| compound | space group | functional | volume [Å³ per atom] |
|---|---|---|---|
| tetragonal Ru$_{2}$LaB$_{2}$ | I4/mmm, tetragonal | DFT-PBEsol | 16 |
| AlSiCN | P3m1 | vdW-DF-cx | 11 |
| trigonal GaInLa | P3m1, trigonal | DFT-PBEsol | 26 |
| rhombohedral BeTe | R$\bar{3}$m, rhombohedral | HSE06+D3 | 23 |